DFT results

We ran SevenNet-l3i5+D3(BJ) (machine-learned potential) on a neutral Ru vacancy in double perovskite Sr₂GdRuO₆ (relative to the pure elements, supercell of 40 atoms) (remark: not the ground state) and found that its E_f is 8.42 eV.
We ran DFT (PBEsol) on a neutral H interstitial in tetragonal LaRh₂ZnSi [P4/nmm] (relative to the pure elements, supercell of 30 atoms) and found that its E_f is -0.04 eV.
We ran PET-MAD-S 1.6 (machine-learned potential) on a neutral Mg vacancy in rhombohedral MgSc₂Au₄Al [R3̄m] (relative to the pure elements, supercell of 32 atoms) and found that its E_f is 1.78 eV.
We ran DFT (PBEsol) on neutral Mo on the W site (site 1 of 3) in rhombohedral ordered W₀.₈₇₅Mo₀.₁₂₅ [R3̄m] (tungsten-rich, 32 atoms/cell) and found that its E_f is 0.04 eV.
When neutral Ti on the Pt site (site 1 of 2) in trigonal TiSnPt₂Se₈ [P3m1] (relative to the pure elements, supercell of 36 atoms) is calculated with DFT (r2SCAN) (remark: doubtful: it includes the strain energy of another functional's geometry), the E_f is -1.75 eV.
When a neutral Pt vacancy (4-fold site) in SrPt4ZnSb [P-1] (42-atom cell, from the pure elements) is calculated with hybrid DFT (HSE06) (remark: doubtful: it includes the strain energy of another functional's geometry), the E_f is 0.67 eV.
We ran hybrid DFT (HSE06) on a neutral O self-interstitial in trigonal Ba₃ScTa₂O₉ [P3̄m1] (relative to the pure elements, supercell of 30 atoms) (remark: doubtful: it includes the strain energy of another functional's geometry) and found that its E_f is -1.62 eV.
When a neutral Ga vacancy in tetragonal Ru₄Zn₂GaGe [P4/mmm] (relative to the pure elements, supercell of 32 atoms) is calculated with DFT (r2SCAN), the E_f is 4.01 eV.
We ran PET-OMat-S (machine-learned potential) on a neutral N vacancy (next to 3 Nb and 3 Y) in orthorhombic YNbN₂ [Pnma] (relative to the pure elements, supercell of 32 atoms) and found that its E_f is 2.96 eV.
When a neutral Si vacancy (next to 2 Co, 4 Ni and 3 Pt) in monoclinic CoPt₄Ni₃Si₄ [Pm] (relative to the pure elements, supercell of 24 atoms) is calculated with optB88-vdW (remark: doubtful: it includes the strain energy of another functional's geometry), the E_f is 2.20 eV.
We ran DFT-LDA on a neutral O vacancy in tetragonal thallium periodate (TlIO₄) [I4₁/a] (relative to the pure elements, supercell of 24 atoms) (remark: doubtful: it includes the strain energy of another functional's geometry) and found that its E_f is 0.05 eV.
When a neutral Pt vacancy (site 2 of 4) in tetragonal Y₂TaPt₉ [P4/mmm] (relative to the pure elements, supercell of 24 atoms) is calculated with MACE-MPA-0 (machine-learned potential), the E_f is 1.44 eV.